First-principles data

| Formula | Symmetry | Case | Functional | Remark | Orbital MR (B ⊥ I, Bλ = 100 T nm, three-axis average) [%] | Orbital MR (B ⊥ I, Bλ = 1000 T nm, three-axis average) [%] | Longitudinal orbital magnetoresistance Δρ/ρ at Bℓ = 100 T nm, averaged over three axes [%] | Longitudinal orbital magnetoresistance Δρ/ρ at Bℓ = 1000 T nm, averaged over three axes [%] |
|---|---|---|---|---|---|---|---|---|
| ScCuSi | Pnma, no. 62 | r²SCAN geometry, b < a < c setting | PBEsol + Boltzmann transport with a constant mean free path | not checked against measurements | 2.5 | 56 | 0.73 | 10 |
| HfCd | P4/nmm, no. 129 | structure optimized with r2SCAN | HSE06 + Boltzmann transport with a constant mean free path | not checked against measurements | 0.93 | 41 | 0.55 | 19 |
| Nb2CS2 | R-3m | r2SCAN structure | PBEsol + Boltzmann transport with a constant mean free path | not checked against measurements; without dispersion, so weakly bound layers or chains may lie too far apart | 1.5 | 52 | 0.76 | 21 |
| orthorhombic MoGe₂ | - | r²SCAN geometry, b < a < c setting | PBEsol + Boltzmann transport with a constant mean free path | not checked against measurements | 2.6 | 84 | 1.0 | 15 |
| NaTl | Cmcm, no. 63 | r2SCAN-optimized geometry, lattice parameters a > b > c | HSE06 + Boltzmann transport with a constant mean free path | not checked against measurements | 4.6 | 88 | 2.0 | 25 |
| HfSiTe | P4/nmm, no. 129 | structure optimized with r2SCAN | LAK + Boltzmann transport with a constant mean free path | not checked against measurements; without dispersion, so weakly bound layers or chains may lie too far apart | 3.2 | 94 | 2.8 | 58 |
| MnP-type PdGe | Pnma | r2SCAN structure, axes b < a < c | r2SCAN + Boltzmann transport with a constant mean free path | not checked against measurements | 1.3 | 32 | 0.58 | 11 |
| LiPdGa₂ | Fm3̄m, no. 225 | structure optimized with r2SCAN | LAK + Boltzmann transport with a constant mean free path | not checked against measurements | 0.62 | 19 | 0.47 | 17 |
| hexagonal Mg₂Ni | - | structure optimized with r2SCAN | r2SCAN + Boltzmann transport with a constant mean free path | not checked against measurements | 7.0 | 140 | 4.0 | 55 |
| SrPd2Bi2 | P21/m | r2SCAN structure, axes b < a < c | r2SCAN+SOC + Boltzmann transport with a constant mean free path | not checked against measurements; without dispersion, so weakly bound layers or chains may lie too far apart | 2.2 | 49 | 1.1 | 15 |
| Lu₂CoGa₈ | P4/mmm, no. 123 | structure optimized with r2SCAN | LAK + Boltzmann transport with a constant mean free path | not checked against measurements | 2.5 | 50 | 1.1 | 11 |
| skutterudite RhP₃ | - | structure optimized with r2SCAN | PBEsol + Boltzmann transport with a constant mean free path | not checked against measurements; its Fermi surface is small, so slight doping could change this greatly | 2.7 | 110 | 1.0 | 9.8 |